Simulation summary

According to r2SCAN, Sr5O4 [I4/mmm, No. 139] has a calculated band gap of 0.3 eV.

At the r2SCAN+rVV10 level, AgAsSe3 [P21/c, No. 14] shows a calculated band gap of 1.3 eV.